First-principles data

Crystal; Case; Theory; Remark; Result
unsupported 8-cation-layer ZrO2 (001) slab cleaved from the tetragonal P42/nmc phase; indices referred to a 3.6 × 3.6 × 5.2 Å cell, in-plane lattice parameters optimized, as-cut areas used, clean surfaces; r2SCAN+rVV10; "not checked against measurements; the film left that phase as it relaxed, and what it became depends on the search"; "surface excess energy per unit area relative to the parent crystal, averaged over both sides 1.304 J m-2; excess energy over the monoclinic bulk crystal (space group P21/c) 323.8 meV per cation; abs(E_vac(top face) − E_vac(bottom face)) 0.00 eV"
free-standing HfO2 slab (parent phase: polar orthorhombic Pca21, orientation: (011), cation layers: 8); polar c axis, bare surfaces, positive and negative faces defined by the polarization before relaxation; HSE06 on r2SCAN+rVV10 geometries; "not checked against measurements; the film left that phase as it relaxed, and what it became depends on the search"; "surface excess energy per unit area relative to the parent crystal, averaged over both sides 1.314 J m-2; excess energy over the monoclinic bulk crystal (space group P21/c) 453.1 meV per cation; ΔE_vac (P+ surface minus P− surface) 0.00 eV"
free-standing Hf0.5Zr0.5O2 slab (parent phase: polar orthorhombic Pca21, orientation: (100), cation layers: 2); clean slab, c as the polar axis, Hf layers alternating with Zr layers, sides named by the initial, as-cut polarization; r2SCAN+rVV10; "not checked against measurements; the film left that phase as it relaxed, and what it became depends on the search"; "surface excess energy per unit area relative to the parent crystal, averaged over both sides 1.636 J m-2; excess energy over the monoclinic bulk crystal (space group P21/c) 1340.8 meV per cation; ΔE_vac (P+ surface minus P− surface) 0.00 eV"